Computed values

AuCuMg4Rh2 (space group R-3m, #166), V_Mg^{0} defect (8-fold site), 32-atom supercell, referenced to the pure elements; r2SCAN+SOC (remark: doubtful: it includes the strain energy of another functional's geometry); defect formation enthalpy ΔH_f: 2.32 eV
CuNb2Zn3 (space group P63/mmc, #194), V_Cu^{0} defect, 36-atom supercell, referenced to the pure elements; BEEF-vdW (remark: doubtful: it includes the strain energy of another functional's geometry); defect formation enthalpy ΔH_f: 1.42 eV
HfO6Pb2Ru (space group I4/m, #87), V_Pb^{0} defect, 30-atom supercell, referenced to the pure elements; BEEF-vdW (remark: doubtful: it includes the strain energy of another functional's geometry); defect formation enthalpy ΔH_f: 1.56 eV
Rh7Ru (space group Fm-3m, #225), O_i^{0} defect, 32-atom cell, Rh-rich growth conditions; SCAN (remark: doubtful: it includes the strain energy of another functional's geometry); defect formation enthalpy ΔH_f: 0.57 eV